Computed values

trigonal ordered Sn0.25Si0.25Ge0.5 (space group P3m1, trigonal), under biaxial strain of +2% in the (0001) plane | PET-OMAD-S (machine-learned potential) (remark: without LO-TO splitting) | top zone-centre optical mode 332 cm-1
hexagonal palladium platinum silicide (PdPtSi) (space group P-62m, hexagonal) | PET-OMat-S (machine-learned potential) (remark: without LO-TO splitting) | top zone-centre optical mode 386 cm-1
rutile niobium dioxide (space group P42/mnm, tetragonal) | SCAN (remark: doubtful: it includes the strain energy of another functional's geometry) | E_form -2.82 eV atom⁻¹; vs measured: formation enthalpy -797 kJ/mol (rutile type)
monoclinic intermetallic Ag7CuNi4Sn4 (space group Pm, monoclinic) | DFT-PBE | average volume per atom 16.9 Å³/atom
cubic potassium tantalum niobium oxide (K2TaNbO6) (space group Fm-3m, cubic) | PET-MAD-S 1.6+D3(BJ) (machine-learned potential) | average volume per atom 12.7 Å³/atom
orthorhombic intermetallic CoCu (space group Cmmm, orthorhombic), pressurized to 10 GPa | DFT-PBEsol | total magnetic moment per atom 0.81 μ_B/atom
bct silicon (space group I4/mmm, tetragonal) | DFT-PBEsol | second-order elastic constant C33 182.5 GPa | second-order elastic constant C44 48.28 GPa | polycrystalline Poisson's ratio ν (Hill average) 0.275 | estimated Vickers hardness (empirical correlation) 6.692 GPa | v_L (polycrystal) 8.106 km/s | aggregate shear-wave velocity V_S 4.519 km/s; vs measured: Si (Fd-3m): Vickers hardness 1100 kgf/mm²; Si (amorphous): Poisson's ratio 0.22 (298 K); Si (cubic, Fd-3m): longitudinal speed of sound 8.98 km/s (0 K), transverse speed of sound 5.344 km/s (0 K)
trigonal SnSi5C4Ge2 (space group P3m1, trigonal) | SevenNet-0 (machine-learned potential) | bulk modulus 118 GPa